{"compound": "CsCl-type IrAl", "system": "Mo_Ir, 25% Mo", "method": "DFT (PBEsol)", "average DOS within approximately ±0.4 eV of the Fermi level [states/eV per atom]": 0.624}
{"compound": "Hf2Mo2C3Si", "space_group": "P3m1", "system": "Fe substituting for Mo (site 3 of 4), 8.33% Fe", "method": "DFT (r2SCAN)", "average DOS within approximately ±0.4 eV of the Fermi level [states/eV per atom]": 0.385}